{"formula": "substitutional Cl at the O site in a-InGaZnO with In:Ga:Zn = 10:1:1", "case": "E_F − E_CBM = 0, vs. ½Cl₂ and ½O₂", "xc": "r2SCAN", "remark": "a learned potential made the glass; not checked against measurements; some sites trap no further electrons", "standard deviation of the formation energy over sites, charge state +1 [eV]": 0.63}
{"formula": "amorphous Si3N4 with 4.3 NH2 and 4.3 NH per nm²", "case": "reaction NH2* + PhSH → SPh* + NH3 (PhSH = benzenethiol), 1.16 nm² cell, gas at 10 Pa", "xc": "transition-state theory on rev-vdW-DF2//r2SCAN+rVV10", "remark": "this method missed its lab check on sticking probabilities; a lower path may exist; its edge-sharing tetrahedra may be unusually reactive; one patch of a glass that a learned potential made; the slab has a lower form", "log10(r_net / s⁻¹) per site at 150 °C, competing reactions neglected": -4.7, "log10(r_net / s⁻¹) per site at 250 °C, competing reactions neglected": -4.0, "log10(r_net / s⁻¹) per site at 350 °C, competing reactions neglected": -3.5, "log10(r_net / s⁻¹) per site at 450 °C, competing reactions neglected": -3.1}
{"formula": "Si–Ge bond cleavage in Si(GeH₃)F₂-GeH₃ (a cluster model of SiGe) by OH⁻ in aqueous solution", "case": "3 additional explicit waters, etchant concentration 1 mol/L, associative mechanism, alternative to the lowest-energy path located", "xc": "PBE0-D3(BJ)/SMD//B3LYP-D4", "remark": "this method missed its lab check; rough, as a constrained structure stands in for a saddle; ωB97M-V's barriers for Ge and SiGe are far above those from measured etch rates", "Gibbs free energy barrier at 25 °C (largest rise from the reactants or any preceding minimum) [kJ mol⁻¹]": 45.2}
{"formula": "gas-phase ion-pair formation e⁻ + Pt(PMe3) → Pt⁻ + PMe3⁺ + e⁻", "xc": "CCSD(T)//ωB97X-D3(BJ)", "remark": "not checked against measurements; includes a large, rough spin-orbit shift", "thermochemical onset at 0 K [eV]": 9.06}
{"formula": "gas-phase reaction Al(N(CH3)2)Br2 → AlBr2 + N(CH3)2", "xc": "PBE0-D3(BJ)", "remark": "not checked against measurements", "ΔH_rxn at 298 K [kJ mol⁻¹]": 361.0, "ΔS_rxn (298 K, 1 bar) [J/(mol K)]": 192}
{"formula": "Nb + Pd system (two neutral atoms in free space)", "case": "most stable electronic state found, E = 0 for the dissociated atoms", "xc": "scalar-relativistic Hartree-Fock", "remark": "not checked against measurements", "interatomic potential energy U(r) at r = 0.7 Å [eV]": 926.3, "interatomic potential energy U(r) at r = 0.8 Å [eV]": 544.9, "interatomic potential energy U(r) at r = 0.9 Å [eV]": 321.2, "interatomic potential energy U(r) at r = 1 Å [eV]": 193.7, "interatomic potential energy U(r) at r = 1.1 Å [eV]": 119.6, "interatomic potential energy U(r) at r = 1.2 Å [eV]": 74.70}
{"formula": "amorphous GaZnO_x (Ga/Zn = 1/5)", "case": "O atom (bonded to 4 Zn; 3.17 Å from the defect) at an O vacancy (charge 0; the missing O was bonded to 1 Ga and 2 Zn; nearest metals Ga at 1.6 Å, Zn at 1.7 Å, Zn at 2.4 Å, Zn at 2.8 Å and Zn at 2.8 Å)", "xc": "HSE06 on r2SCAN geometries", "remark": "such values missed their lab check; a learned potential made the glass", "C_Q(¹⁷O) [MHz]": -2.57}
{"formula": "wurtzite AlN with B on 16.7% of the cation sites and Y on 16.7% of the cation sites", "case": "stress-free, one quasi-random Al32B8Y8N48 cell", "xc": "r2SCAN+rVV10", "average volume per cation [Å³]": 21.83, "lattice constant ratio (c/a)": 1.513, "u_avg (wurtzite internal parameter)": 0.3859}